DFT results

Crystal & Space group & Case & Functional & Result \\
\hline
Ag$_2$CoAl$_3$ & P4/mmm & same cell size and shape as Ir$_2$CoAl$_3$ & r²SCAN & mean nearest-neighbour (NN) spacing 2.521 Å; ⟨d$_{NN}$⟩ (Ag site, 14-fold coordination) 2.765 Å \\
Ta$_3$ZrW$_2$ & P4/mmm & [001] axis strained by +3%, remaining dimensions unchanged & r²SCAN & mean nearest-neighbour (NN) spacing 2.830 Å; minimum distance from Ta to its nearest neighbors 2.764 Å; longest Ta bond length in the first coordination shell 3.256 Å \\
LaPtCu$_2$ & R3m & same cell size and shape as LaNiCu$_2$ & r²SCAN & mean nearest-neighbour (NN) spacing 2.571 Å; ⟨d$_{NN}$⟩ (Pt site, 10-fold coordination) 2.749 Å \\
InSbSe$_3$ & Cmc2$_1$ & [100] axis strained by +3%, remaining dimensions unchanged & r2SCAN+D3(BJ) & mean nearest-neighbour (NN) spacing 2.739 Å; minimum distance from Se to its nearest neighbors 2.681 Å; longest Se bond length in the first coordination shell 3.082 Å \\
4H-SnS$_2$ & P6$_3$mc & shear strain of +1.5% between the [1-100] and [11-20] directions & HSE06+D3 & mean nearest-neighbour (NN) spacing 2.546 Å; minimum distance from S to its nearest neighbors 2.546 Å; longest S bond length in the first coordination shell 2.568 Å \\
Mg$_2$CuAlSe$_4$ & I-42m & +3% equibiaxial strain in (100), other strain components zero & HSE & mean nearest-neighbour (NN) spacing 2.496 Å; minimum distance from Se to its nearest neighbors 2.436 Å; longest Se bond length in the first coordination shell 2.616 Å \\
TiVC & P4/nmm & same cell size and shape as TiVN & r²SCAN & mean nearest-neighbour (NN) spacing 1.982 Å; ⟨d$_{NN}$⟩ (C site, 6-fold coordination) 2.101 Å \\
rhombohedral Al$_4$C$_3$ & R-3m & +2% equibiaxial strain in (10-10), other strain components zero & r²SCAN & mean nearest-neighbour (NN) spacing 1.984 Å; minimum distance from Al to its nearest neighbors 1.945 Å; longest Al bond length in the first coordination shell 2.207 Å \\
rhombohedral BaTiO$_3$ & - & [11-20] axis strained by +1.5%, remaining dimensions unchanged & r²SCAN & mean nearest-neighbour (NN) spacing 2.060 Å; minimum distance from Ti to its nearest neighbors 1.879 Å; longest Ti bond length in the first coordination shell 2.180 Å \\
Ag3Al & Pm-3m & on the lattice of Ag3In & r²SCAN & mean nearest-neighbour (NN) spacing 2.962 Å; ⟨d$_{NN}$⟩ (Al site, 12-fold coordination) 2.962 Å \\
BaSrCdAs$_2$ & Cmc2$_1$ & -3% equibiaxial strain in (001), other strain components zero & HSE & mean nearest-neighbour (NN) spacing 2.863 Å; minimum distance from Sr to its nearest neighbors 3.018 Å; longest Sr bond length in the first coordination shell 3.575 Å \\
Ni4AuSn3 & P4/mmm & on the lattice of Ni4AuGa3 & r²SCAN & mean nearest-neighbour (NN) spacing 2.526 Å; average distance from the Sn site to its first coordination shell 2.567 Å \\
La2ScCu & P4mm & on the lattice of La2ScAg & GGA-PBEsol & mean nearest-neighbour (NN) spacing 3.079 Å; ⟨d$_{NN}$⟩ (Cu site, 4-fold coordination) 2.801 Å \\
Cs$_2$Al$_2$As$_2$S & C2/m & same cell size and shape as Cs$_2$Al$_2$P$_2$S & r²SCAN & mean nearest-neighbour (NN) spacing 2.644 Å; ⟨d$_{NN}$⟩ (As site, 3-fold coordination) 2.480 Å \\
MgCd$_4$SeTe$_4$ & Imm2 & same cell size and shape as MgZn$_4$SeTe$_4$ & r²SCAN & mean nearest-neighbour (NN) spacing 2.620 Å; ⟨d$_{NN}$⟩ (Cd site, 4-fold coordination) 2.645 Å \\
TiGe & Cmcm & on the lattice of ZrGe & r²SCAN & mean nearest-neighbour (NN) spacing 2.737 Å; ⟨d$_{NN}$⟩ (Ti site, 7-fold coordination) 2.817 Å \\
Zn$_2$Ga$_2$O$_5$ & R3m & +3% equibiaxial strain in (10-10), other strain components zero & HSE & mean nearest-neighbour (NN) spacing 1.981 Å; minimum distance from O to its nearest neighbors 1.861 Å; longest O bond length in the first coordination shell 2.131 Å \\
Ti$_5$AlC$_2$ & P-6m2 & same cell size and shape as Zr$_5$AlC$_2$ & r²SCAN & mean nearest-neighbour (NN) spacing 2.475 Å; average distance from the Ti site to its first coordination shell 2.783 Å \\
ordered Mg$_{0.5}$Cd$_{0.5}$Pd & Fm-3m & same cell size and shape as MgPd$_2$Cu & r²SCAN & mean nearest-neighbour (NN) spacing 2.643 Å; ⟨d$_{NN}$⟩ (Cd site, 8-fold coordination) 2.643 Å \\
CsOsF$_6$ & R-3m & shear strain of +1.2% between the [1-100] and [11-20] directions & HSE & mean nearest-neighbour (NN) spacing 2.042 Å; minimum distance from F to its nearest neighbors 1.880 Å; longest F bond length in the first coordination shell 1.880 Å \\
ordered Sn$_{0.2}$Ge$_{0.8}$ & R3m & [0001] axis strained by +1.6%, remaining dimensions unchanged & r²SCAN & mean nearest-neighbour (NN) spacing 2.524 Å; minimum distance from Sn to its nearest neighbors 2.596 Å; longest Sn bond length in the first coordination shell 2.685 Å \\
LaPtGe$_3$ & I4mm & [001] axis strained by +3%, remaining dimensions unchanged & r²SCAN & mean nearest-neighbour (NN) spacing 2.665 Å; minimum distance from Ge to its nearest neighbors 2.501 Å; longest Ge bond length in the first coordination shell 2.716 Å \\
ordered SnSe$_{0.25}$Te$_{0.75}$ & R-3m & same cell size and shape as Pb$_4$SeTe$_3$ & r²SCAN & mean nearest-neighbour (NN) spacing 3.206 Å; ⟨d$_{NN}$⟩ (Sn site, 6-fold coordination) 3.223 Å \\
ordered Mo$_{0.25}$W$_{0.75}$ & Immm & +2% equibiaxial strain in (010), other strain components zero & r²SCAN & mean nearest-neighbour (NN) spacing 2.759 Å; minimum distance from Mo to its nearest neighbors 2.759 Å; longest Mo bond length in the first coordination shell 2.796 Å \\
MgSc$_3$O & Pm-3m & shear strain of +4.5% between the [110] and [001] directions & r²SCAN & mean nearest-neighbour (NN) spacing 2.415 Å; minimum distance from Sc to its nearest neighbors 2.240 Å; longest Sc bond length in the first coordination shell 2.240 Å \\
AlAgCu$_2$ & P2/m & same cell size and shape as NiAgCu$_2$ & r²SCAN & mean nearest-neighbour (NN) spacing 2.600 Å; ⟨d$_{NN}$⟩ (Al site, 12-fold coordination) 2.616 Å \\
TiRh$_2$Li & P4/mmm & same cell size and shape as TiRh$_2$Zn & r²SCAN & mean nearest-neighbour (NN) spacing 2.626 Å; ⟨d$_{NN}$⟩ (Li site, 14-fold coordination) 2.800 Å \\
NbFePtPd & I-4m2 & same cell size and shape as VFePtPd & r²SCAN & mean nearest-neighbour (NN) spacing 2.694 Å; ⟨d$_{NN}$⟩ (Nb site, 12-fold coordination) 2.710 Å \\
moganite (SiO$_2$) & C2/c & +1.5% equibiaxial strain in (010), other strain components zero & r²SCAN & mean nearest-neighbour (NN) spacing 1.613 Å; minimum distance from O to its nearest neighbors 1.612 Å; longest O bond length in the first coordination shell 1.621 Å \\
TiAl$_3$ & I4/mmm & same cell size and shape as CrAl$_3$ & r²SCAN & mean nearest-neighbour (NN) spacing 2.703 Å; ⟨d$_{NN}$⟩ (Ti site, 12-fold coordination) 2.751 Å \\
Ti$_6$Al$_2$As & P-62m & same cell size and shape as Ti$_6$Ga$_2$As & r²SCAN & mean nearest-neighbour (NN) spacing 2.622 Å; ⟨d$_{NN}$⟩ (Al site, 9-fold coordination) 2.713 Å \\
Cs$_2$Li$_4$Br$_5$Cl & I-42m & shear strain of +1.2% between the [100] and [001] directions & r²SCAN & mean nearest-neighbour (NN) spacing 2.675 Å; minimum distance from Cl to its nearest neighbors 2.393 Å; longest Cl bond length in the first coordination shell 2.398 Å \\